Formula & Case & Method & Remark & Result \\
\hline
bare ruthenium(0001) & bis(cyclopentadienyl)dimethylhafnium adsorbed on a full inhibitor layer of butanethiol (bound by BuSH → C4H9S* + ½ H2; 5.7 per nm²), less one molecule per cell,, 1.57 nm² cell & r²SCAN+rVV10 & not checked against measurements & non-dissociative adsorption energy (negative if bound) -0.66 eV \\
bare a-HfO$_{2}$ & HfCl4 adsorbed on a full inhibitor layer of aniline (bound by aniline → C6H6N* + H*; 1.7 per nm²), less one molecule per cell,, 1.19 nm² cell, gas at 10 Pa & transition-state theory on r²SCAN+rVV10 & not checked against measurements; one patch of a glass that a learned potential made; the reference layer relaxed to a lower form; with estimated vibrations & log10 θ$_{mol}$,eq (fractional, non-reactive) at 250 °C 0.0 \\
bare Pt(111) & reaction [C6H7N]* + Ru(tmm)(CO)3 → [C6H7N]Ru(tmm)(CO)2* + CO (Ru(tmm)(CO)3 = tricarbonyl(trimethylenemethane)ruthenium) at a full inhibitor layer of aniline (bound by aniline → aniline*; 1.8 per nm²), 1.67 nm² cell, gas at 10 Pa & transition-state theory on optB88-vdW//r²SCAN+rVV10 & not checked against measurements; a spectator ligand has slipped on or left its metal; an unconfirmed saddle; the product can fall back, so it assumes a further step that takes 1 s; the separated products may be too high; with estimated vibrations & log10 of the net rate per site in s⁻¹ at 150 °C, for this reaction in the absence of competing ones -1.0; log10 of the net rate per site in s⁻¹ at 250 °C, for this reaction in the absence of competing ones -1.2; log10 of the net rate per site in s⁻¹ at 350 °C, for this reaction in the absence of competing ones -1.9 \\
bare Mo(110) & reaction C5H9O* → C4H9* + CO* at a full inhibitor layer of pivalic acid (bound by tBuCOOH → C5H9O* + O* + ½ H2; 2.6 per nm²), 1.54 nm² cell & transition-state theory on optB88-vdW//r²SCAN+rVV10 & r2SCAN+rVV10 missed its lab check on layers' densities and losses; faster ways of decomposing weren't searched; the product can fall back, so it assumes a further step that takes 1 s; the products may lie far above their lowest places; with estimated vibrations & log10 of the net rate per site in s⁻¹ at 150 °C, for this reaction in the absence of competing ones -18.1; log10 of the net rate per site in s⁻¹ at 250 °C, for this reaction in the absence of competing ones -14.7; log10 of the net rate per site in s⁻¹ at 350 °C, for this reaction in the absence of competing ones -12.3; log10 of the net rate per site in s⁻¹ at 450 °C, for this reaction in the absence of competing ones -10.7 \\
bare tungsten(110) & reaction WOCl4 → WOCl4* (between the inhibitors) at a full inhibitor layer of butanethiol (bound by BuSH → C4H9S* + ½ H2; 6.1 per nm²), less one molecule per cell,, 1.48 nm² cell, gas at 10 Pa & transition-state theory on rev-vdW-DF2//r²SCAN+rVV10 & not checked against measurements; a lower path may exist; from a constrained structure, not a true saddle; its electronic state is in doubt; the inhibitors move aside, over an unknown barrier; the reference layer relaxed to a lower form; the top may be a constrained point on the way into the layer; with estimated vibrations & base-10 logarithm of the reverse rate coefficient in s⁻¹ at 400 °C 4.0; log10 of the reaction probability at 400 °C -0.5 \\
amorphous WO$_{3}$ with an OH density of 4.1 nm⁻², as a model of native W oxide & reaction O-H* + Ru(EtCp)(NC4H4) → O-Ru(NC4H4)* + EtCpH (Ru(EtCp)(NC4H4) = (ethylcyclopentadienyl)(pyrrolyl)ruthenium), 1.46 nm² cell, gas at 10 Pa & transition-state theory on r²SCAN+rVV10 & this method missed its lab check on sticking probabilities; a lower path may exist; one patch of a glass that a learned potential made & decadic logarithm of the rate coefficient in s⁻¹ for reaction out of the adsorbed state at 250 °C -1.6 \\
amorphous Si$_{2}$N$_{2}$O (1.7 NH$_{2}$/nm², 3.4 OH/nm², 3.4 NH/nm²) & reaction O-H* + Hf(MeCp)2Me(OMe) → O-Hf(MeCp)2(OMe)* + CH4 (Hf(MeCp)2Me(OMe) = methoxo(methyl)bis(methylcyclopentadienyl)hafnium), 1.18 nm² cell & HSE06-D3(BJ)//r²SCAN+rVV10 & not checked against measurements; its edge-sharing tetrahedra may be unusually reactive; one patch of a glass that a learned potential made; the slab has a lower form & reaction energy before product desorption, relative to the separated reactants -2.58 eV; reaction energy including product desorption, relative to the separated reactants -2.36 eV; ΔE$_{rxn}$ (separated reactants → separated products, surface annealed) -2.55 eV; desorption energy of the gaseous by-product 0.22 eV \\
wurtzite CoO(0001) with 5.7 bridging OH per nm² (a model of cobalt's native oxide), carrying the product of MoOF4 → MoOF3* + F* & H2 adsorbed, 1.40 nm² cell & transition-state theory on rev-vdW-DF2//r²SCAN+rVV10 & not checked against measurements; the precursor's own reaction is doubtful; this method nearly closes the oxide's gap & log10 of the molecular desorption rate constant in s⁻¹ at 150 °C 12.9; log10 of the molecular desorption rate constant in s⁻¹ at 250 °C 12.9; log10 of the molecular desorption rate constant in s⁻¹ at 350 °C 12.9; log10 of the molecular desorption rate constant in s⁻¹ at 450 °C 12.9 \\
bare β-Mo2N(001) & HfCl4 adsorbed, 1.44 nm² cell & transition-state theory on r²SCAN+rVV10 & not checked against measurements; r2SCAN+rVV10's magnetism here may be an artefact; the slab has a lower form & k$_{B}$ T² d ln k$_{des}$/dT for molecular desorption at 250 °C 3.97 eV; log10 of the frequency factor for molecular desorption in s⁻¹ at 250 °C 18.5; log10 of the molecular desorption rate constant in s⁻¹ at 150 °C -28.8; log10 of the molecular desorption rate constant in s⁻¹ at 250 °C -19.8; log10 of the molecular desorption rate constant in s⁻¹ at 350 °C -13.6; log10 of the molecular desorption rate constant in s⁻¹ at 450 °C -9.2 \\
clean (010) surface of orthorhombic NiSi (Pnma, b < a and b < c) & tetrakis(dimethylamido)hafnium adsorbed on a full inhibitor layer of butanethiol (bound by BuSH → C4H9S* + H*; 4.4 per nm²), 1.13 nm² cell & r²SCAN+rVV10 & not checked against measurements; crowded by its periodic images; the slab has a lower form & non-dissociative adsorption energy (negative if bound) -0.77 eV \\
model SiOCH: methylated a-SiO$_{2}$, 2.8 Si-CH$_{3}$ nm⁻², 1.4 OH nm⁻² & reaction CoCp(CO)2 → Co(C5H5)(CO)* + CO (CoCp(CO)2 = dicarbonyl(cyclopentadienyl)cobalt) at a full inhibitor layer of acetic acid (bound by AcOH + OH* → C2H3O2* + H2O; 0.7 per nm²), 1.45 nm² cell, gas at 10 Pa & transition-state theory on ωB97M-V//r²SCAN+rVV10 & not checked against measurements; one patch of a glass that a learned potential made; the slab may have a lower form; with estimated vibrations & log10 of the desorption rate constant of the gaseous product in s⁻¹ at 250 °C 13.0 \\
bare a-Al$_{2}$O$_{3}$ & reaction [C6H6N]* + HfCl4 → Cl* + [C6H6N]HfCl3 at a full inhibitor layer of aniline (bound by aniline → C6H6N* + H*; 2.7 per nm²), less one molecule per cell,, 1.11 nm² cell & rev-vdW-DF2//r²SCAN+rVV10 & not checked against measurements; one patch of a glass that a learned potential made & reaction energy including product desorption, relative to the separated reactants 0.34 eV \\
(NH$_{2}$ + H)/Si(100)-(2×1) (1 NH$_{2}$ and 1 H per dimer, all NH$_{2}$ on the same side of the row) & reaction Si-H* + RuO4 → Si-(RuO4·H)*, 1.18 nm² cell & HSE06-D3(BJ)//r²SCAN+rVV10 & r2SCAN+rVV10 missed its lab check on barriers; a lower path may exist; a lower, reacted state exists; an electron probably moves on adsorption; its electronic state is in doubt & activation energy from the adsorbed state 0.14 eV \\
bare copper(110) & reaction RuO4 → RuO3* + O*, 1.08 nm² cell, gas at 10 Pa & transition-state theory on r²SCAN+rVV10 & this method missed its lab check on sticking probabilities & activation energy for reaction out of the adsorbed state from the Arrhenius equation at 250 °C 0.71 eV; log10 of the forward prefactor in s⁻¹ at 250 °C, with the adsorbed state as the initial state 12.8; decadic logarithm of the rate coefficient in s⁻¹ for reaction out of the adsorbed state at 250 °C 5.9; base-10 logarithm of the reverse rate coefficient in s⁻¹ at 250 °C 6.5; log₁₀ of the forward reaction rate per surface site (s⁻¹) at 250 °C, back reaction ignored 4.2 \\
β-Si3N4(0001) with 6.0 OH and 6.0 NH per nm², carrying the product of O-H* + Mo(PhEt)2 → O-Mo(PhEt)(PhEt·H)* & reaction Mo(PhEt)(PhEt·H)* + H2 → MoH(PhEt)(PhEt·H)* + H* (with that H on an atom that held the fragment), 1.50 nm² cell & HSE06-D3(BJ)//r²SCAN+rVV10 & not checked against measurements; a lower path may exist; the reference surface relaxed to a lower form; the slab has a lower form; the surface rearranged as it relaxed & activation energy from the adsorbed state 0.96 eV; E$_{TS}$ − E(separated reactants) 0.86 eV \\
Cl-terminated Si$_{0.5}$Ge$_{0.5}$(100)-(2×1) (one Cl per dimer atom) & reaction Si3H8 → SiH(SiH3)2* + H*, 1.22 nm² cell & optB88-vdW//r²SCAN+rVV10 & r2SCAN+rVV10 missed its lab check on barriers; one random arrangement of the alloy & activation energy from the adsorbed state 1.61 eV; E$_{TS}$ − E(separated reactants) 1.15 eV \\
clean TiN (100) facet & (1,3-cyclohexadiene)(p-cymene)ruthenium adsorbed on a full inhibitor layer of aniline (bound by aniline → C6H6N* + ½ H2; 4.5 per nm²), less one molecule per cell,, 1.78 nm² cell & r²SCAN+rVV10 & its electronic state is in doubt & smallest adsorbate–inhibitor H–H separation 2.14 angstrom; z-position of the precursor Ru relative to the top heavy atom of the undisturbed layer 2.2 angstrom; net Bader charge of the adsorbed molecule 0.00 e \\
OH-terminated amorphous Ta$_{2}$O$_{5}$ (4.7 OH nm⁻²) & reaction MoCl5 → MoCl4* + Cl* at a full inhibitor layer of butylphosphonic acid (bound by BuPO3H2 + OH* → PC4H10O3* + H2O; 4.7 per nm²), 1.27 nm² cell, gas at 10 Pa & transition-state theory on r²SCAN+rVV10 & not checked against measurements; from a constrained structure, not a true saddle; one patch of a glass that a learned potential made; the slab has a lower form; with estimated vibrations & log10 of the forward prefactor in s⁻¹ at 400 °C, with the adsorbed state as the initial state 12.4 \\
hydroxylated m-ZrO$_{2}$($\bar{1}$11) with 4.5 × 10¹⁴ bridging OH/cm² & H2O adsorbed on a full inhibitor layer of ethanol (bound by EtOH + OH* → C2H5O* + H2O; 4.5 per nm²), 1.33 nm² cell & ωB97M-V//r²SCAN+rVV10 & r2SCAN+rVV10 missed its lab check on layers' densities and losses & non-dissociative adsorption energy (negative if bound) -1.23 eV \\